Calculations on Fe2MnPd (Fm-3m) (at 15 GPa) with vdW-DF-cx yield a density of electronic states g(E) within roughly 0.2 eV on either side of the Fermi level of 1.859 states/eV per atom, an average band velocity magnitude at E_F of 1.669 10⁵ m/s, a spin polarization near the Fermi level of -14.62 % and a maximum atom-resolved spin moment of 2.397 μB.
Calculations on BiTe (Fm-3m, cubic) with rev-vdW-DF2 yield a density of electronic states g(E) within roughly 0.2 eV on either side of the Fermi level of 0.800 states/eV per atom, an elastic stiffness coefficient c11 of 112.2 GPa, an elastic stiffness coefficient c12 of 18.64 GPa and an elastic stiffness coefficient c44 of -0.51 GPa.
With optB88-vdW, we obtain for Hg6Mg2Sr (Immm, orthorhombic) ((001) biaxial strain, ε = +1.2%) a density of electronic states g(E) within roughly 0.2 eV on either side of the Fermi level of 0.333 states/eV per atom.
With r²SCAN, we obtain for FeHfGe (P63/mmc, hexagonal) a density of electronic states g(E) within roughly 0.2 eV on either side of the Fermi level of 1.027 states/eV per atom, a spin polarization near the Fermi level of -46.63 % and a maximum atom-resolved spin moment of 2.427 μB.
Calculations on PdTa4 (I4/m, tetragonal) (at p = 7.5 GPa) with BEEF-vdW yield a density of electronic states g(E) within roughly 0.2 eV on either side of the Fermi level of 0.899 states/eV per atom.
With OFR2, we obtain for RuS2 (P42/mnm) a density of electronic states g(E) within roughly 0.2 eV on either side of the Fermi level of 0.382 states/eV per atom.
With OFR2, we obtain for GaPbPt4Y2 (P-3m1, trigonal) a density of electronic states g(E) within roughly 0.2 eV on either side of the Fermi level of 0.551 states/eV per atom.
Calculations on Sn4CuAu2 (R-3m, rhombohedral) (at the lattice parameters of Au2AgSn4) with GGA-PBEsol yield a density of electronic states g(E) within roughly 0.2 eV on either side of the Fermi level of 0.422 states/eV per atom.